DFT results

With DFT-PBEsol, we obtain for Si substituting for Ga in GaP (gallium(III) phosphide) (charge +1) a Si self-force constant (same in all directions) of 13.5 eV/Å².
With PBEsol ΔSCF on r2SCAN geometries, we obtain for Al substituting for Ga in InGaZnO₄ (IGZO) (space group P2/m) (Ga and Zn ordered in rows, charge 0, atom: O with 1 Al at 1.80 Å, 2 Zn at 1.98 Å and 1 Ga at 2.18 Å, 1.8 Å from the defect) (remark: such values missed their lab check) an O 1s binding energy shift with respect to the corresponding site in the pristine bulk of -0.09 eV and an O 1s XPS chemical shift vs. the mean of all oxygen sites in the defect-free crystal of 0.00 eV.
Calculations on HfCp2Cl2 adsorbed on amorphous SiO2 with 4.1 Si-CH3 per nm² (coverage 0.69 per nm², intact) with r2SCAN+rVV10 (remark: one small patch, and a learned potential made the glass) yield a d_min(H_ads···O_surf), nonbonded of 2.39 Å, a maximum change in Hf–Cl bond length upon adsorption of 0.019 Å and a maximum change in Hf–C bond length upon adsorption of -0.014 Å.
With rev-vdW-DF2 on r2SCAN+rVV10 geometries, we obtain for K (single atom) / free-standing 1L h-BN with tetravacancy (1 N + 3 adjacent atoms missing) (remark: not checked against measurements; leaving the opening costs more) a trans-sheet penetration energy barrier measured from the as-landed position of 0.55 eV.